SiO2 on (1-100) GaN, N vacancy with added 2 H (charge +3; 0.3 Å into the amorphous SiO2 from the interface; nearest its centre are O at 1.5 Å, Ga at 2.0 Å and H at 2.0 Å) in a stack
functional: PBEsol on HSE06 geometries
remark: atoms' shifts narrowly missed their lab check; one small model of the interface; atoms move off their sites; the passivant doesn't stay bonded at the defect; a lower structure may be missing
initial-state shift in the 1s binding energy of one oxygen atom caused by the defect centered 4.2 Å away: 1.07 eV
initial-state shift in the 2p binding energy of one silicon atom caused by the defect centered 4.2 Å away: 2.12 eV
initial-state shift in the 2p binding energy of one silicon atom caused by the defect centered 4.3 Å away: 1.40 eV
initial-state shift in the 2p binding energy of one gallium atom caused by the defect centered 4.4 Å away: 1.22 eV
initial-state shift in the 1s binding energy of one oxygen atom caused by the defect centered 4.6 Å away: 1.58 eV
initial-state shift in the 2p binding energy of one gallium atom caused by the defect centered 4.7 Å away: 1.25 eV

SiO2 on a 4H-SiC(11-20) substrate, O vacancy (charge 0; 3.9 Å into the amorphous SiO2 from the interface; nearest its centre are Si at 1.3 Å, Si at 1.4 Å and O at 2.2 Å) in a stack
functional: PBEsol on HSE06 geometries
remark: atoms' shifts narrowly missed their lab check; one small model of the interface
initial-state shift in the 1s binding energy of one oxygen atom caused by the defect centered 2.6 Å away: -0.01 eV
initial-state shift in the 1s binding energy of one oxygen atom caused by the defect centered 2.8 Å away: 0.05 eV
initial-state shift in the 1s binding energy of one oxygen atom caused by the defect centered 3.4 Å away: 0.03 eV
initial-state shift in the 2p binding energy of one silicon atom caused by the defect centered 3.4 Å away: 0.05 eV
initial-state shift in the 2p binding energy of one silicon atom caused by the defect centered 3.8 Å away: 0.18 eV
defect-induced ΔEB(Si 2p) (initial state, averaged over 2 atoms 3.9 Å from the defect center): -0.03 eV

amorphous SiO2 with a monoclinic HfO2(001) overlayer, O vacancy (charge +2; 3.4 Å into the monoclinic HfO2 from the interface; nearest its centre are O at 0.3 Å, Hf at 2.0 Å and Hf at 2.1 Å) in a stack
functional: PBEsol on HSE06 geometries
remark: atoms' shifts narrowly missed their lab check; one small model of the interface; atoms move off their sites; the defect has rebonded away from its first site
initial-state O 1s core-level shift (CLS) in binding energy due to the defect for a single atom at 2.6 Å from its centre (higher in value of 2 inequivalent sites there): 0.50 eV
initial-state shift in the 1s binding energy of one oxygen atom caused by the defect centered 2.8 Å away: 0.46 eV
defect-induced ΔEB(O 1s) (initial state, one atom 2.9 Å from the defect center, lower of 2 distinct values there): 0.35 eV
mean initial-state O 1s core-level shift (CLS) in binding energy due to the defect for 2 atoms at 2.9 Å from its centre (higher in value of 2 inequivalent sets there): 0.42 eV
initial-state shift in the 1s binding energy of one oxygen atom caused by the defect centered 3.0 Å away: 0.93 eV
defect-induced ΔEB(O 1s) (initial state, one atom 3.3 Å from the defect center, lower of 2 distinct values there): 0.34 eV

SiO2 on (001) silicon, regular Si-Si bond with added 2 F (charge 0; 1.1 Å into the amorphous SiO2 from the interface; nearest its centre are Si at 1.2 Å, F at 1.4 Å and O at 1.5 Å) in a stack
functional: PBEsol on HSE06 geometries
remark: atoms' shifts narrowly missed their lab check; one small model of the interface; atoms move off their sites
initial-state shift in the 1s binding energy of one oxygen atom caused by the defect centered 5.7 Å away: -0.08 eV
initial-state shift in the 1s binding energy of one oxygen atom caused by the defect centered 5.9 Å away: -0.04 eV

HfO2/SiO2 on Si(110), interstitial H (charge +1; 1.5 Å into the amorphous SiO2 from the Si/SiO2 interface at the channel's lower face; nearest its centre are H at 0.0 Å, O at 1.0 Å and O at 2.0 Å) in a stack
functional: PBEsol on HSE06 geometries
remark: atoms' shifts narrowly missed their lab check; one small model of the interface
initial-state shift in the 1s binding energy of one oxygen atom caused by the defect centered 1.0 Å away: 2.75 eV
initial-state shift in the 1s binding energy of one oxygen atom caused by the defect centered 2.0 Å away: 0.83 eV
initial-state shift in the 2p binding energy of one silicon atom caused by the defect centered 2.3 Å away: 1.00 eV
initial-state shift in the 2p binding energy of one silicon atom caused by the defect centered 2.4 Å away: 0.84 eV
initial-state shift in the 1s binding energy of one oxygen atom caused by the defect centered 2.7 Å away: 0.63 eV
initial-state shift in the 1s binding energy of one oxygen atom caused by the defect centered 2.8 Å away: 0.40 eV

orthorhombic Hf0.5Zr0.5O2(100) on amorphous SiO2, O vacancy (charge 0; 0.6 Å into the amorphous SiO2 from the interface; nearest its centre are O at 1.4 Å, O at 2.1 Å and Hf at 2.3 Å) in a stack
functional: PBEsol on HSE06 geometries
remark: atoms' shifts narrowly missed their lab check; one small model of the interface; the alloy is an ordered stand-in; includes a wider rearrangement of the stack
initial-state shift in the 1s binding energy of one oxygen atom caused by the defect centered 1.4 Å away: -0.25 eV
initial-state shift in the 1s binding energy of one oxygen atom caused by the defect centered 2.1 Å away: -1.41 eV
initial-state shift in the 4f binding energy of one hafnium atom caused by the defect centered 2.3 Å away: -0.51 eV
defect-induced ΔEB(Si 2p) (initial state, one atom 2.6 Å from the defect center, lower of 2 distinct values there): -0.64 eV
initial-state Si 2p core-level shift (CLS) in binding energy due to the defect for a single atom at 2.6 Å from its centre (higher in value of 2 inequivalent sites there): -0.26 eV
initial-state shift in the 1s binding energy of one oxygen atom caused by the defect centered 2.7 Å away: 0.21 eV

GeO2 on (001) germanium, Ge dangling bond (backed by two Ge and one O) with added F (charge 0; 0.1 Å into the Ge from the interface; nearest its centre are F at 0.9 Å, Ge at 0.9 Å and O at 2.1 Å) in a stack
functional: PBEsol on HSE06 geometries
remark: atoms' shifts narrowly missed their lab check; one small model of the interface
initial-state shift in the 1s binding energy of one oxygen atom caused by the defect centered 3.4 Å away: -0.05 eV
initial-state shift in the 2p binding energy of one germanium atom caused by the defect centered 3.5 Å away: -0.08 eV
initial-state shift in the 1s binding energy of one oxygen atom caused by the defect centered 3.6 Å away: -0.18 eV
initial-state shift in the 1s binding energy of one oxygen atom caused by the defect centered 3.7 Å away: 0.01 eV
defect-induced ΔEB(Ge 2p) (initial state, averaged over 2 atoms 3.8 Å from the defect center): 0.04 eV
initial-state shift in the 2p binding energy of one germanium atom caused by the defect centered 4.0 Å away: -0.10 eV

a-Al2O3 on a-InGaZnO4, O vacancy with added H (charge +3; 2.1 Å into the amorphous InGaZnO4 from the interface; nearest its centre are H at 0.0 Å, O at 1.0 Å and O at 2.2 Å) in a stack
functional: PBEsol on HSE06 geometries
remark: atoms' shifts narrowly missed their lab check; one small model of the interface; includes a wider rearrangement of the stack; an unsure alignment; atoms move off their sites; the passivant doesn't stay bonded at the defect
initial-state O 1s core-level shift (CLS) in binding energy due to the defect for a single atom at 3.4 Å from its centre (higher in value of 2 inequivalent sites there): 0.71 eV
initial-state shift in the 2p binding energy of one gallium atom caused by the defect centered 3.5 Å away: 0.34 eV
initial-state shift in the 1s binding energy of one oxygen atom caused by the defect centered 3.5 Å away: 0.75 eV
initial-state shift in the 2p binding energy of one aluminum atom caused by the defect centered 3.6 Å away: 1.12 eV

SiO2 on Si0.75Ge0.25(110) biaxially strained to the Si lattice constant, O dangling bond (backed by one Si) with F in place of the O (charge 0; 5.8 Å into the amorphous SiO2 from the interface; nearest its centre are F at 0.0 Å, Si at 1.6 Å and O at 2.6 Å) in a stack
functional: PBEsol on HSE06 geometries
remark: atoms' shifts narrowly missed their lab check; one small model of the interface
defect-induced ΔEB(O 1s) (initial state, averaged over 2 atoms 3.5 Å from the defect center): 0.09 eV
initial-state shift in the 2p binding energy of one silicon atom caused by the defect centered 3.5 Å away: -0.10 eV
initial-state shift in the 1s binding energy of one oxygen atom caused by the defect centered 3.8 Å away: -0.08 eV
initial-state shift in the 1s binding energy of one oxygen atom caused by the defect centered 4.0 Å away: 0.01 eV
initial-state shift in the 2p binding energy of one silicon atom caused by the defect centered 4.0 Å away: 0.06 eV
initial-state shift in the 2p binding energy of one silicon atom caused by the defect centered 4.1 Å away: 0.05 eV

orthorhombic Hf0.5Zr0.5O2 capacitor with TiN(111) electrodes and an excess of 5.6 oxygen atoms per nm², H on O's site (1.9 Å into the orthorhombic Hf0.5Zr0.5O2 from the electrode's outer plane that the polarization points towards; nearest its centre are H at 0.0 Å, Hf at 2.0 Å and Ti at 2.0 Å) in a stack
functional: PBEsol on r²SCAN geometries
remark: atoms' shifts narrowly missed their lab check; one small model of the interface; the oxide has a head-to-head domain wall
defect-induced ΔEB(O 1s) (initial state, one atom 2.7 Å from the defect center, lower of 2 distinct values there): -0.17 eV
initial-state O 1s core-level shift (CLS) in binding energy due to the defect for a single atom at 2.7 Å from its centre (higher in value of 2 inequivalent sites there): -0.03 eV
initial-state shift in the 2p binding energy of one titanium atom caused by the defect centered 2.8 Å away: -0.24 eV
initial-state shift in the 1s binding energy of one oxygen atom caused by the defect centered 2.8 Å away: -0.09 eV
initial-state shift in the 1s binding energy of one nitrogen atom caused by the defect centered 3.1 Å away: -0.02 eV
initial-state shift in the 4f binding energy of one hafnium atom caused by the defect centered 3.2 Å away: -0.09 eV

stack of ZrO2 (monoclinic, (010) orientation) between TiN(001) electrodes with its oxygen content raised by 5.5 atoms/nm², Y on Zr's site (2.9 Å into the monoclinic ZrO2(010) from the electrode's outer plane; nearest its centre are Y at 0.0 Å, O at 2.1 Å and O at 2.2 Å) in a stack
functional: PBEsol on r²SCAN geometries
remark: atoms' shifts narrowly missed their lab check; one small model of the interface
initial-state shift in the 1s binding energy of one oxygen atom caused by the defect centered 2.1 Å away: -0.19 eV
defect-induced ΔEB(O 1s) (initial state, averaged over 3 atoms 2.2 Å from the defect center): -0.20 eV
initial-state shift in the 1s binding energy of one oxygen atom caused by the defect centered 2.3 Å away: -0.14 eV
defect-induced ΔEB(O 1s) (initial state, one atom 2.5 Å from the defect center, lower of 2 distinct values there): -0.09 eV
initial-state O 1s core-level shift (CLS) in binding energy due to the defect for a single atom at 2.5 Å from its centre (higher in value of 2 inequivalent sites there): 0.13 eV
initial-state shift in the 2p binding energy of one titanium atom caused by the defect centered 3.2 Å away: -0.08 eV

HfO2/SiO2 on strained Si0.75Ge0.25(001) with the in-plane lattice constant of Si, Si dangling bond (backed by two Ge and one O) with added Cl (charge 0; 0.5 Å into the amorphous SiO2 from the Si0.75Ge0.25/SiO2 interface at the channel's lower face; nearest its centre are Si at 1.0 Å, Cl at 1.0 Å and O at 2.1 Å) in a stack
functional: PBEsol on HSE06 geometries
remark: atoms' shifts narrowly missed their lab check; one small model of the interface; the alloy is an ordered stand-in
initial-state shift in the 1s binding energy of one oxygen atom caused by the defect centered 4.4 Å away: -0.04 eV
initial-state shift in the 2p binding energy of one germanium atom caused by the defect centered 4.4 Å away: 0.03 eV
initial-state shift in the 2p binding energy of one silicon atom caused by the defect centered 4.4 Å away: 0.04 eV
initial-state shift in the 2p binding energy of one silicon atom caused by the defect centered 4.6 Å away: 0.05 eV
initial-state shift in the 2p binding energy of one silicon atom caused by the defect centered 4.7 Å away: 0.02 eV
initial-state shift in the 1s binding energy of one oxygen atom caused by the defect centered 4.7 Å away: -0.02 eV

amorphous Al2O3 on amorphous In3GaZn2O8, O vacancy (charge 0; 0.6 Å into the amorphous In3GaZn2O8 from the interface; nearest its centre are Al at 1.6 Å, In at 1.8 Å and Ga at 2.4 Å) in a stack
functional: PBEsol on HSE06 geometries
remark: atoms' shifts narrowly missed their lab check; one small model of the interface
initial-state shift in the 1s binding energy of one oxygen atom caused by the defect centered 2.7 Å away: 0.25 eV
initial-state shift in the 1s binding energy of one oxygen atom caused by the defect centered 2.9 Å away: 0.03 eV
defect-induced ΔEB(O 1s) (initial state, averaged over 2 atoms 3.0 Å from the defect center): 0.01 eV
initial-state shift in the 2p binding energy of one aluminum atom caused by the defect centered 3.0 Å away: 0.33 eV
initial-state shift in the 2p binding energy of one aluminum atom caused by the defect centered 3.1 Å away: -0.03 eV
initial-state shift in the 1s binding energy of one oxygen atom caused by the defect centered 3.1 Å away: 0.38 eV

a-HfO2 on a-InGa3Zn2O8, O vacancy with added 2 H (charge +2; 5.9 Å into the amorphous InGa3Zn2O8 from the interface; nearest its centre are H at 1.0 Å, O at 1.7 Å and H at 1.8 Å) in a stack
functional: PBEsol on HSE06 geometries
remark: atoms' shifts narrowly missed their lab check; one small model of the interface; includes a wider rearrangement of the stack; atoms move off their sites; the passivant doesn't stay bonded at the defect
initial-state shift in the 1s binding energy of one oxygen atom caused by the defect centered 4.4 Å away: 0.39 eV

Al2O3 on (0001) Al0.25Ga0.75N, O vacancy (charge +2; 3.6 Å into the amorphous Al2O3 from the interface at the Ga face (0001) of Al0.25Ga0.75N; nearest its centre are Al at 2.1 Å, O at 2.2 Å and Al at 2.2 Å) in a stack
functional: PBEsol on HSE06 geometries
remark: atoms' shifts narrowly missed their lab check; one small model of the interface; the glass has partly ordered; includes a wider rearrangement of the stack
initial-state shift in the 1s binding energy of one oxygen atom caused by the defect centered 3.0 Å away: 0.63 eV
initial-state shift in the 1s binding energy of one oxygen atom caused by the defect centered 3.2 Å away: -0.04 eV
initial-state shift in the 1s binding energy of one oxygen atom caused by the defect centered 3.3 Å away: 0.66 eV
initial-state shift in the 1s binding energy of one oxygen atom caused by the defect centered 3.4 Å away: 0.47 eV
initial-state shift in the 2p binding energy of one aluminum atom caused by the defect centered 3.5 Å away: 0.22 eV

m-HfO2(010) sandwiched by Pt(111) electrodes, Si on Hf's site (3.2 Å into the monoclinic HfO2(010) from the electrode's outer plane; nearest its centre are Si at 0.0 Å, O at 1.7 Å and O at 1.7 Å) in a stack
functional: PBEsol on r²SCAN geometries
remark: atoms' shifts narrowly missed their lab check; one small model of the interface; atoms move off their sites
change in O 1s binding energy on introducing the defect (initial-state model, single-atom value, 2nd highest among 3 kinds of site 3.5 Å from the defect centre): -0.03 eV
initial-state O 1s binding-energy shift caused by the defect (mean over 2 atoms 3.5 Å from the defect's centre, the highest in value of 3 sorts there): 0.12 eV
initial-state shift in the 4f binding energy of one hafnium atom caused by the defect centered 3.6 Å away: 0.05 eV